Calculated properties

With r2SCAN, we obtain for V$_{3}$W$_{3}$N$_{4}$ (#99) a volume of 10.4 Å³/atom.